At the HSE06 level, tellurium incorporated on the sulfur sublattice in LiYbS2 (R-3m, No. 166) (on 1 of 14 sublattice sites) shows a density of states within about 0.4 eV of the Fermi energy of 0.599 states/eV per atom. At the rSCAN level, LuScNb2Si2 (P4mm) shows a density of states within about 0.4 eV of the Fermi energy of 0.717 states/eV per atom. According to LDA, a Fe2Co2Ge(0001) slab (R-3m, No. 166) (12.4-Å-thick slab) has a net magnetization of 1.5 μ_B/atom. According to HSE06, Sr12Si3GeO4 (Pm, No. 6) has a calculated band gap of 0.8 eV. According to PBEsol, Ta2NbW3 (Cmmm, No. 65) has a density of states within about 0.4 eV of the Fermi energy of 0.724 states/eV per atom, a VRH shear modulus G of 80.46 GPa, an E_VRH of 218.7 GPa, a ν_VRH of 0.359, a polycrystalline P-wave velocity of 4.657 km/s and a S-wave velocity of the polycrystalline material of 2.182 km/s. According to r2SCAN+D3(BJ)-ATM, antimony incorporated on the sulfur sublattice (site 3 of 4) in Pt4S4Se3Te (Pm, No. 6) (on 1 of 8 sublattice sites) has a density of states within about 0.4 eV of the Fermi energy of 0.209 states/eV per atom. According to HLE16, InAlSe2 (P-1, No. 2) has a hole effective mass (harmonic mean over directions) of 0.464 m₀. According to r2SCAN, an Au2AgZn(110) slab (P4/mmm, No. 123) (6.3-Å-thick slab) has a surface formation energy of 1.0 J/m^2. Measurements on bulk InGaP2 (phase not stated) find a band gap of 1.8 eV. According to HISS+SOC, an InGaP2(11-20) slab (R-3m, No. 166) (6.0-Å-thick slab) has a calculated band gap of 0.7 eV. At the HSE06 level, a V2Al3(001) slab (P4132, No. 213) (11.6-Å-thick slab) shows a work function φ of 4.2 eV. At the r2SCAN level, Mo substituting for Si (site 5 of 5) in 15R-SiC (R3m) (5% Mo) shows a cell parameter a of 3.096 Å, a lattice parameter c of 38.04 Å, a ⟨d_NN⟩ (dopant site, 4-fold coordination) of 2.027 Å and a ΔV/V (per-atom volumes) of 1.864 %. According to r2SCAN, the neutral cadmium vacancy (site 4 of 7) in Cd7HgS8 (P3m1, No. 156) (cell size N_atoms = 48) (remark: doubtful: the moment doesn't fit the electron count, so bands are partly filled on this k-mesh) has a total magnetization of the cell of 1.722 μ_B and a highest spin magnetic moment among all atomic sites of 0.290 μ_B. According to HSE06, aluminum incorporated on the silicon sublattice (next to 9 Ir and 1 Ni) in Ir3NiSi2 (Pmc21, No. 26) (on 1 of 8 sublattice sites) has a density of states within about 0.4 eV of the Fermi energy of 0.392 states/eV per atom. According to HSE06, MgCoF4 (Cmmm, No. 65) (in-plane biaxial strain of +1%, (001)-oriented, i.e. {001} in the tetragonal setting) (remark: doubtful) has a calculated width of the largest electronic gap close to E_F of 4.932 eV. At the r2SCAN+SOC level, a neutral Mo vacancy (site 2 of 2) in Ta4WMo3 (Pmmm) (32-atom cell, from the pure elements) shows a formation energy of 3.5 eV. At the r2SCAN level, gallium incorporated on the silicon sublattice in MgCu2SiTe4 (I-42m, No. 121) (on 1 of 4 sublattice sites) shows a substitution energy E_sub of -0.7 eV. According to rev-vdW-DF2, sulfur incorporated on the bromine sublattice in AcHBrI (R3m, No. 160) (on 1 of 7 sublattice sites) has a total magnetization of the cell of 0.999 μ_B and a highest spin magnetic moment among all atomic sites of 0.336 μ_B. At the r2SCAN level, a La3Ga3Ge(010) slab (Imm2, No. 44) (8.8-Å-thick slab) shows a surface formation energy of 1.2 J/m^2. At the HSE06 level, Cu substituting for Mn in YMnCrSi2 (I-4m2) (1 in 5) shows a density of states within about 0.4 eV of the Fermi energy of 0.263 states/eV per atom, a spin polarization P close to the Fermi level of -16.37 %, a total magnetization of the cell of 3.393 μ_B and a highest spin magnetic moment among all atomic sites of 4.013 μ_B. According to LDA, bismuth incorporated on the manganese sublattice in rock-salt MnN (Fm-3m, No. 225) (on 1 of 16 sublattice sites) (remark: not the ground state; doubtful: it includes the strain energy of another functional's geometry) has a substitution energy E_sub of 5.8 eV. According to r2SCAN+SOC, lead incorporated on the gallium sublattice in Y4Cu2ZnGa (R-3m, No. 166) (on 1 of 4 sublattice sites) has a density of states within about 0.4 eV of the Fermi energy of 0.682 states/eV per atom. According to r2SCAN+SOC, TiTa2W5 (I4/mmm, No. 139) has a density of states within about 0.4 eV of the Fermi energy of 0.825 states/eV per atom. According to PBEsol, the (100) surface of La2ScTe2S2 (I4/mmm) (11.9 Å film) has a calculated band gap of 0.0 eV. According to PET-OMat-S (machine-learned potential), CoNi3In12 (Amm2) has a cell volume per atom of 22 Å³ per atom. At the HSE12s level, Hg4ZnSeTe4 (I-4) shows a calculated width of the largest electronic gap close to E_F of 0.410 eV and a calculated highest occupied to lowest unoccupied eigenvalue gap of 0.410 eV. Experiment gives undoped SrHfO3 (cubic perovskite, Pm-3m) a band gap of 6.1 eV. At the r2SCAN level, manganese incorporated on the hafnium sublattice in tetragonal SrHfO3 (on 1 of 6 sublattice sites) shows a calculated width of the largest electronic gap close to E_F of 2.276 eV and a calculated highest occupied to lowest unoccupied eigenvalue gap of 2.276 eV. According to PET-OMat-S (machine-learned potential), Sc4Ni8Pt8Zn3Au (Fmm2, No. 42) has a cell volume per atom of 15 Å³ per atom. According to PBEsol, silicon incorporated on the gallium sublattice in GaAl3Sb4 (Pm, No. 6) (on 1 of 4 sublattice sites) has a calculated width of the largest electronic gap close to E_F of 0.373 eV and a calculated highest occupied to lowest unoccupied eigenvalue gap of 0.000 eV. At the rVV10 level, In4Se3S (R3m, No. 160) shows a calculated highest occupied to lowest unoccupied eigenvalue gap of 0.130 eV. According to PBEsol, a PbSnSTe(010) slab (Cm, No. 8) (10.7-Å-thick slab) has an IP of 4.4 eV. At the HSE03 level, the (100) surface of LiFeCl4 (I-4) (11.1 Å film) shows a CBM depth below vacuum of 5.9 eV. According to r2SCAN, ZnIn5Te8 (C2, No. 5) has a cell parameter a of 8.960 Å, a cell length b of 12.61 Å and a lattice parameter c of 8.956 Å.